When Zn₂TeSe in P-4m2, no. 115 is calculated with Boltzmann equation in r²SCAN, the r2SCAN BTE coherent share of κ_lat at 300 K is 0.43 %, the r2SCAN Boltzmann-transport lattice thermal conductivity anisotropy (highest/lowest direction) at 300 K is 1.09, the κ_lat along the lowest-conductivity axis (T = 300 K, BTE, r²SCAN) is 11.79 W/m·K, the mean phonon Γ/ω at 300 K (r2SCAN BTE) is 1.05 % and the mean phonon thermal conductivity at 300 K calculated with the r2SCAN functional is 12.5 W/m·K.
We ran Boltzmann equation in r²SCAN on SrLu2O4 in Cmcm and found that its r2SCAN BTE coherent share of κ_lat at 300 K is 3.70 %, its r2SCAN Boltzmann-transport lattice thermal conductivity anisotropy (highest/lowest direction) at 300 K is 1.96, its κ_lat along the lowest-conductivity axis (T = 300 K, BTE, r²SCAN) is 6.34 W/m·K, its mean phonon Γ/ω at 300 K (r2SCAN BTE) is 1.93 % and its mean phonon thermal conductivity at 300 K calculated with the r2SCAN functional is 8.9 W/m·K.